Tl2HfTe3 in P21/m
functional: perturbation theory (r2SCAN)
ε∞ used in AMSET: 13.0

monoclinic Ag₂GeMgO₄ in Pc, temperature: 600, bands: hse06, carriers: electrons, doping: 19
functional: perturbation theory (r2SCAN)
ε∞ used in AMSET: 4.1

orthorhombic CsCuO₂ in Cmcm
functional: perturbation theory (r2SCAN+U)
ε∞ used in AMSET: 3.7

half-Heusler LiZnAs in F-43m
functional: perturbation theory (r2SCAN)
ε∞ used in AMSET: 10.1

ilmenite-type O₃SnTi in R3̄
functional: perturbation theory (r2SCAN+U)
ε∞ used in AMSET: 5.6

PbSb2Te4 in R-3m, temperature: 600, bands: hse06, carriers: holes, doping: 19
functional: perturbation theory (r2SCAN)
ε∞ used in AMSET: 31.4

monoclinic Ag₂In₂S₅Zn in Cm
functional: perturbation theory (r2SCAN)
ε∞ used in AMSET: 6.5

trigonal BiGeTe₃ in P3̄1m, temperature: 600, bands: hse06, carriers: electrons, doping: 19
functional: perturbation theory (r2SCAN)
ε∞ used in AMSET: 14.8

tetragonal Ag₂GeTe₄Zn in I4̄
functional: perturbation theory (r2SCAN)
ε∞ used in AMSET: 11.8

monoclinic Cu₂GeS₂Te₂Zn in C2
functional: perturbation theory (r2SCAN)
ε∞ used in AMSET: 11.8

AgZnGaSe3 in C2221, temperature: 600, bands: hse06, carriers: electrons, doping: 19
functional: perturbation theory (r2SCAN)
ε∞ used in AMSET: 7.4

tetragonal Cu₂MgSiTe₄ in I4̄2m
functional: perturbation theory (r2SCAN)
ε∞ used in AMSET: 9.2